Q: What does r2SCAN+rVV10 give for amorphous Hf-Mg-Sr-O-N (cation ratio Hf:Mg:Sr = 54:38:8, N/(N+O) = 0.06) (remark: a learned potential made the glass)?
A: The dens. is 7.22 g/cm³.

Q: What does r2SCAN+rVV10 give for amorphous Hf₀.₅₉La₀.₃Si₀.₁₁Ox (remark: a learned potential made the glass)?
A: The mass density ρ_m is 7.546 g/cm³, the Young's modulus is 102.366 GPa, the mean cation coordination number is 6.240, the average bond distance is 2.204 Å and the E_form is -3.680 eV/atom.

Task: estimate the r2SCAN+rVV10 result for amorphous Hf₀.₅₄Si₀.₃Lu₀.₁₆Ox (remark: a learned potential made the glass).
Answer: mass density ρ_m 7.309 g/cm³, Young's modulus 116.336 GPa, mean cation coordination number 5.631, average bond distance 2.035 Å and E_form -3.491 eV/atom

Task: estimate the r2SCAN+rVV10 result for amorphous Zr-Hf-O (cation ratio Zr:Hf = 66:34) (remark: a learned potential made the glass).
Answer: dens. 6.93 g/cm³

Q: What does r2SCAN+rVV10 give for amorphous As43S40Se17 (remark: a learned potential made the glass)?
A: The dens. is 3.59 g/cm³.

Task: estimate the DFT (r2SCAN) result for amorphous Ti–Ni (64 at.% Ti and 36 at.% Ni) (remark: a learned potential made the glass).
Answer: dens. 5.90 g/cm³

Task: estimate the r2SCAN+rVV10 result for amorphous Ge–Se–S (49 at.% Ge, 39 at.% Se and 12 at.% S) (remark: a learned potential made the glass).
Answer: mass density ρ_m 4.492 g/cm³, Young's modulus 28.763 GPa, average coordination number 2.947, average bond distance 2.448 Å and E_form -0.137 eV/atom

Task: estimate the DFT (r2SCAN) result for amorphous Co82B18 (remark: a learned potential made the glass).
Answer: dens. 8.42 g/cm³